{"compound": "trigonal BiAs₅Se₆Te₃", "space_group": "P3m1, No. 156", "method": "HSE06+D3", "crystal density [g/cm^3]": 6.334, "mean NN distance [Å]": 2.716, "lattice constant a [Å]": 3.898, "cell parameter along the c axis [Å]": 28.70, "average distance from the As site to its 6 nearest neighbors [Å]": 2.785}
{"compound": "orthorhombic Y₄AuAsSe₂", "space_group": "Cmmm, No. 65", "method": "r²SCAN", "crystal density [g/cm^3]": 6.639, "mean NN distance [Å]": 2.889}